DFT results

ordered ZnS0.5Te0.5 (R3m, #160), Ga_Zn (next to 3 S and 1 Te), 12.5% Ga doping by GGA-PBEsol => unit-cell parameter a 4.102 Å, cell parameter along the c axis 19.70 Å, average of the 4 shortest interatomic distances from the doping site 2.582 Å, ΔV_atom/V_atom 2.118 %
ordered Mg0.2Zn0.8O (I4/mmm, #139) by r2SCAN meta-GGA => unit-cell parameter a 3.010 Å, cell parameter along the c axis 21.28 Å
GaAlP2 (P3m1) by GGA-PBEsol => unit-cell parameter a 3.849 Å, cell parameter along the c axis 6.329 Å
wurtzite MgTe (P63mc), Sb substituting for Te, 1 in 18 by r2SCAN meta-GGA => unit-cell parameter a 4.562 Å, cell parameter along the c axis 7.505 Å, average of the 4 shortest interatomic distances from the doping site 2.820 Å, ΔV_atom/V_atom 0.250 %
ordered Ge0.25Si0.75O2 (Cmmm, #65), Ag_Si (site 1 of 2), 1 in every 6 substituted by r2SCAN meta-GGA => unit-cell parameter a 6.108 Å, unit-cell edge length b 6.082 Å, cell parameter along the c axis 5.587 Å, average of the 6 shortest interatomic distances from the doping site 2.000 Å, ΔV_atom/V_atom 5.887 %
CuInO2 (P3m1, #156) by GGA-PBE => unit-cell parameter a 3.477 Å, cell parameter along the c axis 5.496 Å, ρ 6.072 g/cm³, mean NN distance 2.086 Å, separation of the closest pair of atoms 2.035 Å
WMo2ReSe8 (Imm2), P substituting for Se (site 3 of 4), 12.5% P by r2SCAN+D3(BJ) => unit-cell parameter a 3.310 Å, unit-cell edge length b 24.97 Å, cell parameter along the c axis 5.686 Å, average of the 3 shortest interatomic distances from the doping site 2.410 Å, ΔV_atom/V_atom -4.051 %
ordered Mg0.375Zn0.625S (Pm, #6), Cd_Zn (site 5 of 5), 1 in every 10 substituted by r2SCAN meta-GGA => unit-cell parameter a 6.763 Å, unit-cell edge length b 3.897 Å, cell parameter along the c axis 12.75 Å, average of the 4 shortest interatomic distances from the doping site 2.515 Å, ΔV_atom/V_atom 1.677 %
BiSb3SeTe5 (Cm, #8) by PBE+D3(BJ) => unit-cell parameter a 7.371 Å, unit-cell edge length b 4.256 Å, cell parameter along the c axis 19.96 Å
Sb2SeTe2 (Cm, #8), Si_Sb (site 2 of 4), 12.5% Si doping by rev-vdW-DF2 => unit-cell parameter a 20.13 Å, unit-cell edge length b 4.175 Å, cell parameter along the c axis 7.194 Å, average of the 6 shortest interatomic distances from the doping site 2.869 Å, ΔV_atom/V_atom -2.621 %
YCl (R-3m, #166) by PBE+D3(BJ) => unit-cell parameter a 3.683 Å, cell parameter along the c axis 27.96 Å, ρ 3.772 g/cm³, mean NN distance 2.759 Å, average interlayer spacing 9.320 Å
TiCrC2 (R-3m, #166) by r2SCAN meta-GGA => unit-cell parameter a 2.949 Å, cell parameter along the c axis 14.53 Å
TiVAl2O6 (R-3, #148), Ru_Ti, 1 in every 4 substituted by GGA-PBEsol => unit-cell parameter a 4.956 Å, cell parameter along the c axis 14.13 Å, average of the 6 shortest interatomic distances from the doping site 2.065 Å, ΔV_atom/V_atom -0.076 %
ordered Zr0.25Ti0.75Si (Pm, #6), Hf_Zr, 1 in every 4 substituted by DFT-LDA => unit-cell parameter a 5.020 Å, unit-cell edge length b 3.632 Å, cell parameter along the c axis 6.550 Å, average of the 7 shortest interatomic distances from the doping site 2.671 Å, ΔV_atom/V_atom -0.292 %
SrTiO3 (P4/mmm), N substituting for O (site 2 of 2), under +1% of biaxial strain in the (001) plane, 8.33% N by GGA-PBEsol => unit-cell parameter a 3.935 Å, cell parameter along the c axis 3.901 Å, average of the 2 shortest interatomic distances from the doping site 1.944 Å, ΔV_atom/V_atom 0.830 %
TiTaWN3 (P3m1, #156) by r2SCAN meta-GGA => unit-cell parameter a 2.894 Å, cell parameter along the c axis 8.495 Å
ordered Ba0.5Ca0.5Sb2 (Pm, #6), Bi_Sb (site 4 of 4), 1 in every 16 substituted by GGA-PBE => unit-cell parameter a 4.847 Å, unit-cell edge length b 4.423 Å, cell parameter along the c axis 9.430 Å, average of the 2 shortest interatomic distances from the doping site 3.063 Å, ΔV_atom/V_atom 0.578 %
In3PAsSb (Imm2, #44) by DFT-LDA => unit-cell parameter a 4.307 Å, unit-cell edge length b 4.308 Å, cell parameter along the c axis 18.21 Å, ρ 5.622 g/cm³, mean NN distance 2.607 Å, separation of the closest pair of atoms 2.558 Å
ordered GaP0.4As0.6 (Cm, #8) by GGA-PBE => unit-cell parameter a 6.918 Å, unit-cell edge length b 3.995 Å, cell parameter along the c axis 16.46 Å
1T-HfS2, P_S, 1 in every 18 substituted by PBE+D3(BJ) => unit-cell parameter a 3.609 Å, cell parameter along the c axis 5.662 Å, average of the 3 shortest interatomic distances from the doping site 2.563 Å, ΔV_atom/V_atom -1.591 %
Sr2Hf7O16 (R-3), Nb substituting for Hf (6-fold site), 1 in 7 by GGA-PBE => unit-cell parameter a 6.396 Å, cell parameter along the c axis 26.67 Å, average of the 6 shortest interatomic distances from the doping site 2.074 Å, ΔV_atom/V_atom -0.619 %
PbCd2Zn3Se6 (Cm, #8) by GGA-PBE => unit-cell parameter a 15.38 Å, unit-cell edge length b 4.217 Å, cell parameter along the c axis 10.71 Å, ρ 5.648 g/cm³, mean NN distance 2.557 Å, ∠(a, c) of the conventional cell 111.0 °
MnCoGe2 (P6/mmm), Pd substituting for Co, 1 in 9 by GGA-PBEsol => unit-cell parameter a 4.993 Å, cell parameter along the c axis 7.851 Å, average of the 10 shortest interatomic distances from the doping site 2.546 Å, ΔV_atom/V_atom 1.626 %
Heusler Ni2MnSn (Fm-3m) by GGA-PBE => unit-cell parameter a 6.059 Å, ρ 8.692 g/cm³, mean NN distance 2.623 Å, average nearest-neighbor distance around Mn (CN = 8) 2.623 Å; vs experiment: a = 6.046 Å (L2_1 Heusler austenite)
TaTeF2 (P4/mmm, #123) by GGA-PBEsol => unit-cell parameter a 4.052 Å, cell parameter along the c axis 5.334 Å
SnOS (P213, #198), Sc_Sn, 1 in every 8 substituted by GGA-PBEsol => unit-cell parameter a 5.712 Å, average of the 3 shortest interatomic distances from the doping site 2.087 Å, ΔV_atom/V_atom -0.847 %
NiCuO4 (Imma, #74), Sn_Ni, 1 in every 4 substituted by GGA-PBEsol => unit-cell parameter a 5.730 Å, unit-cell edge length b 5.736 Å, cell parameter along the c axis 8.146 Å, average of the 6 shortest interatomic distances from the doping site 2.084 Å, ΔV_atom/V_atom 5.044 %
InGa2P3 (Imm2, #44), Si_P (next to 2 Ga and 2 In), ε_biaxial = -1%, strain plane (001) in the ordered-cell basis, Si doping level 16.7% by GGA-PBEsol => unit-cell parameter a 3.897 Å, unit-cell edge length b 11.71 Å, cell parameter along the c axis 5.746 Å, average of the 4 shortest interatomic distances from the doping site 2.466 Å, ΔV_atom/V_atom 1.726 %
Mg2CdZnO4 (Cm) by r2SCAN meta-GGA => unit-cell parameter a 20.26 Å, unit-cell edge length b 3.080 Å, cell parameter along the c axis 5.385 Å
NbW2Mo2 (Cm) by GGA-PBE => unit-cell parameter a 13.16 Å, unit-cell edge length b 4.518 Å, cell parameter along the c axis 2.767 Å, ρ 13.31 g/cm³, mean NN distance 2.736 Å, ∠(a, c) of the conventional cell 98.01 °
4H-ZnS, Ag_Zn (site 1 of 2), 1 in every 16 substituted by GGA-PBE => unit-cell parameter a 3.851 Å, cell parameter along the c axis 12.69 Å, average of the 4 shortest interatomic distances from the doping site 2.478 Å, ΔV_atom/V_atom 0.896 %
LiAg2 (P-3m1, #164), In_Ag, 1 in every 18 substituted by GGA-PBE => unit-cell parameter a 2.915 Å, cell parameter along the c axis 6.999 Å, average of the 12 shortest interatomic distances from the doping site 2.940 Å, ΔV_atom/V_atom 1.456 %